monoclinic hafnium oxide [P21/c], Si-for-Hf substitution next to a Si-for-Hf substitution, charge-state-specific ground-state geometry; HSE (remark: it may have changed its form; not checked against measurements); CTL (0/-2) referenced to the valence band edge, -2% in-plane biaxial strain on (001): 5.080 eV
wurtzite gallium nitride [P63mc], Ir-for-Ga substitution, charge-state-specific ground-state geometry; HSE (remark: a doubtful electronic state; it may have changed its form; not checked against measurements); CTL (+1/0) referenced to the valence band edge, -2% in-plane biaxial strain on (001): 1.908 eV